Computed values

SrNiGeN (space group P4/nmm) was studied in r2SCAN meta-GGA, where its L* equals 65, its CIELAB a* equals 6, its yellowness (b*) equals 4 and its chroma (C*<sub>ab</sub>) equals 8.

Within r2SCAN meta-GGA, In<sub>4</sub>AuIr<sub>2</sub> (space group R-3m, no. 166) is found to have a L* of 79, a CIELAB a* of 0.00, a yellowness (b*) of -1 and a chroma (C*<sub>ab</sub>) of 1.

Within r2SCAN meta-GGA, Sr2PtGaN (space group P21/m) is found to have a L* of 61, a CIELAB a* of 10, a yellowness (b*) of -2 and a chroma (C*<sub>ab</sub>) of 10.

AuNi<sub>2</sub>Sc<sub>2</sub> (space group P4/mbm, no. 127) was studied in r2SCAN meta-GGA, where its L* equals 78, its CIELAB a* equals 1, its yellowness (b*) equals 2 and its chroma (C*<sub>ab</sub>) equals 2.

Rh<sub>2</sub>YLa (space group Amm2, no. 38) was studied in r2SCAN meta-GGA, where its L* equals 81, its CIELAB a* equals 0.00, its yellowness (b*) equals 3 and its chroma (C*<sub>ab</sub>) equals 3.

Within r2SCAN meta-GGA, Ca3Y3ScS8 (space group R-3m) is found to have a L* of 37, a CIELAB a* of -4, a yellowness (b*) of -11 and a chroma (C*<sub>ab</sub>) of 12.

Within r2SCAN meta-GGA, InSe2 (space group Cmcm) is found to have a L* of 63, a CIELAB a* of 2, a yellowness (b*) of -5 and a chroma (C*<sub>ab</sub>) of 6.

AlIn<sub>2</sub>Mg<sub>3</sub> (space group Cmmm, no. 65) was studied in r2SCAN meta-GGA, where its L* equals 93, its CIELAB a* equals 0.00, its yellowness (b*) equals -2 and its chroma (C*<sub>ab</sub>) equals 2.

Zn<sub>2</sub>Ir<sub>2</sub>Sr (space group I4/mmm, no. 139) was studied in r2SCAN meta-GGA, where its L* equals 81, its CIELAB a* equals 0.00, its yellowness (b*) equals 1 and its chroma (C*<sub>ab</sub>) equals 1.

Y4CuGa3 (space group P4/mmm) was studied in r2SCAN meta-GGA, where its L* equals 79, its CIELAB a* equals 2, its yellowness (b*) equals 2 and its chroma (C*<sub>ab</sub>) equals 2.

AgCuY<sub>2</sub> (space group Amm2, no. 38) was studied in r2SCAN meta-GGA, where its L* equals 81, its CIELAB a* equals 3, its yellowness (b*) equals 14 and its chroma (C*<sub>ab</sub>) equals 15.

Within r2SCAN meta-GGA, ZnCo<sub>9</sub>V<sub>2</sub> (space group P4/mmm, no. 123) is found to have a L* of 85, a CIELAB a* of 1, a yellowness (b*) of 3 and a chroma (C*<sub>ab</sub>) of 3.

Within r2SCAN meta-GGA, In8Ga2Bi (space group C2/m) is found to have a L* of 94, a CIELAB a* of 0.00, a yellowness (b*) of 0.00 and a chroma (C*<sub>ab</sub>) of 0.00.

Within r2SCAN meta-GGA, Mn<sub>2</sub>YbGe<sub>2</sub> (space group I4/mmm, no. 139) is found to have a L* of 77, a CIELAB a* of -6, a yellowness (b*) of 5 and a chroma (C*<sub>ab</sub>) of 8.

CaAuAl (space group Pnma) was studied in r2SCAN meta-GGA, where its L* equals 77, its CIELAB a* equals 3, its yellowness (b*) equals -4 and its chroma (C*<sub>ab</sub>) equals 5.

Within r2SCAN meta-GGA, Au<sub>3</sub>Mg<sub>2</sub>Ca<sub>3</sub> (space group P6<sub>3</sub>/mcm, no. 193) is found to have a L* of 86, a CIELAB a* of -1, a yellowness (b*) of 1 and a chroma (C*<sub>ab</sub>) of 1.

Within r2SCAN meta-GGA, La3Cu2AgIn3 (space group P-62m) is found to have a L* of 82, a CIELAB a* of -2, a yellowness (b*) of 5 and a chroma (C*<sub>ab</sub>) of 5.

Cu<sub>3</sub>SrS<sub>3</sub> (space group R-3, no. 148) was studied in r2SCAN meta-GGA, where its L* equals 45, its CIELAB a* equals 1, its yellowness (b*) equals -9 and its chroma (C*<sub>ab</sub>) equals 10.

Zr<sub>4</sub>C<sub>3</sub>P (space group P6<sub>3</sub>/mmc, no. 194) was studied in r2SCAN meta-GGA, where its L* equals 71, its CIELAB a* equals -1, its yellowness (b*) equals -2 and its chroma (C*<sub>ab</sub>) equals 2.

Within r2SCAN meta-GGA, BaNi3As3 (space group Pm-3n) is found to have a L* of 85, a CIELAB a* of -3, a yellowness (b*) of 15 and a chroma (C*<sub>ab</sub>) of 16.

Within r2SCAN meta-GGA, HfTiPt2 (space group Amm2) is found to have a L* of 78, a CIELAB a* of 1, a yellowness (b*) of 4 and a chroma (C*<sub>ab</sub>) of 5.

RuLa<sub>5</sub>Te<sub>4</sub> (space group I4/m, no. 87) was studied in r2SCAN+rVV10, where its L* equals 64, its CIELAB a* equals 3, its yellowness (b*) equals -2 and its chroma (C*<sub>ab</sub>) equals 4.

PtCu2Au3 (space group C2/m) was studied in r2SCAN meta-GGA, where its L* equals 82, its CIELAB a* equals 1, its yellowness (b*) equals 6 and its chroma (C*<sub>ab</sub>) equals 6.

AlCoSi (space group P2<sub>1</sub>/m, no. 11) was studied in r2SCAN meta-GGA, where its L* equals 70, its CIELAB a* equals 1, its yellowness (b*) equals 2 and its chroma (C*<sub>ab</sub>) equals 2.

Within r2SCAN meta-GGA, Ti<sub>3</sub>CAs (space group Cmcm, no. 63) is found to have a L* of 75, a CIELAB a* of 1, a yellowness (b*) of 6 and a chroma (C*<sub>ab</sub>) of 6.

Al<sub>4</sub>Au<sub>3</sub>Ba<sub>2</sub>Si (space group P-4m2, no. 115) was studied in r2SCAN meta-GGA, where its L* equals 80, its CIELAB a* equals -1, its yellowness (b*) equals 5 and its chroma (C*<sub>ab</sub>) equals 5.

NiTi<sub>2</sub>As<sub>2</sub> (space group P6<sub>3</sub>/mmc, no. 194) was studied in r2SCAN meta-GGA, where its L* equals 77, its CIELAB a* equals -5, its yellowness (b*) equals 7 and its chroma (C*<sub>ab</sub>) equals 9.

Zr<sub>4</sub>NS (space group I4<sub>1</sub>md, no. 109) was studied in r2SCAN meta-GGA, where its L* equals 77, its CIELAB a* equals -1, its yellowness (b*) equals 2 and its chroma (C*<sub>ab</sub>) equals 2.

Ga<sub>5</sub>Pt (space group I4/mcm, no. 140) was studied in r2SCAN meta-GGA, where its L* equals 85, its CIELAB a* equals 0.00, its yellowness (b*) equals -3 and its chroma (C*<sub>ab</sub>) equals 3.

Within r2SCAN meta-GGA, NbTaC (space group Pnma, no. 62) is found to have a L* of 77, a CIELAB a* of 1, a yellowness (b*) of 2 and a chroma (C*<sub>ab</sub>) of 2.

Within r2SCAN meta-GGA, In<sub>3</sub>Pt<sub>2</sub>Sr (space group Cmcm, no. 63) is found to have a L* of 79, a CIELAB a* of -1, a yellowness (b*) of 2 and a chroma (C*<sub>ab</sub>) of 2.

Co<sub>4</sub>Mn<sub>3</sub>Cr (space group I4/mmm, no. 139) was studied in r2SCAN meta-GGA, where its L* equals 80, its CIELAB a* equals 6, its yellowness (b*) equals 4 and its chroma (C*<sub>ab</sub>) equals 7.